We ran PBEsol0 on In2SeS [P-3m1, No. 164] (P3m1 site ordering, fraction of unlike pairs = 0%) (remark: doubtful: it includes the strain energy of another functional's geometry) and found that its energy measured from that of the P-6m2 ordering with an unlike-pair fraction of 33% is -0.639 meV atom⁻¹. When HfNb3O8 [Pmmm, No. 47] ((001) plane strained biaxially by -0.8%) is calculated with DFT-PBE, the cell volume per atom is 12.1 Å3/atom. When Pt4Pd2Si3 [Amm2] is calculated with PET-MAD-S 1.6 (machine-learned potential), the compression modulus is 156 GPa. We ran DFT (LDA) on Sc2InN3 [I4/mmm, No. 139] and found that its cell parameter a is 3.175 Å, its lattice parameter c is 13.57 Å, its mass per unit volume is 5.988 g/cm³ and its average distance from each atom to its closest neighbor is 2.199 Å. When MgPb4Se3Te2 [Cm, No. 8] (+2.25% [100]/[010] shear strain) is calculated with GFN1-xTB (tight binding), the elastic strain energy is -4.280 meV atom⁻¹ and the shearing stress (τ) is 0.031 GPa. We ran TPSS on TlBiCr2O6 [Pmm2] and found that its computed band gap E_g is 0.00 eV. We ran DFT-PBEsol on CuS (copper(II) sulphide) [P4_2/mmc, No. 131] (-0.8% uniaxial deformation along [100]) (remark: doubtful) and found that its mean transverse normal strain is 0.292 %. When BrF3 [Cmc21] (+3% uniaxial strain along [001], other dimensions held) is calculated with rev-vdW-DF2, the harmonic average of the effective mass of holes over crystal directions is 1.971 m_0, the elastic strain energy is 0.685 meV atom⁻¹ and the uniaxial tensile stress (negative in compression) is 1.169 GPa. We ran DFT-PBE on CoCu3 [Cmmm, No. 65] ((001) plane strained biaxially by -1.5%) and found that its magnetic moment per atom is 0.33 μ_B/atom. We ran WC on Cu2O (red copper oxide) [Pn-3m, No. 224] (remark: without LO-TO splitting) and found that its highest-frequency Γ mode without LO–TO splitting is 660 1/cm. Experimentally, Cu2O (Pn-3m) has a highest zone-centre phonon of 79 meV (Γ4- (Γ15-) mode). We ran DFT-PBE on Ca2ScVO6 [I4/m] (+2% biaxial strain in the (001) plane) (remark: doubtful) and found that its m_e* is 0.98 m_0. When MgLi2 [Fd-3m, No. 227] ((001) plane strained biaxially by +2%) is calculated with MEAM (force field), the cell volume per atom is 20.9 Å3/atom.